Computed values

r2SCAN run on fluorite calcium fluoride, tin diffusing interstitially, path: the lowest for long-range travel, charge +2 (remark: depends on the cell's size; a rival form or path lies close; not checked against measurements) finished: migration barrier at a hydrostatic volume change of -1.5% = 2.691 eV, migration barrier at a hydrostatic volume change of +1.5% = 2.600 eV, migration barrier at -2% biaxial strain in the (001) plane in the most favourable orientation = 2.686 eV, migration barrier at -1% strain under uniaxial stress along [110] in the most favourable orientation = 2.610 eV, migration barrier at +1% strain under uniaxial stress along [110] in the most favourable orientation = 2.585 eV